DFT results

When HgZnS2 in P3m1 is calculated with DFT-PBE (remark: doubtful), the ΔE_f is -0.5 eV atom⁻¹.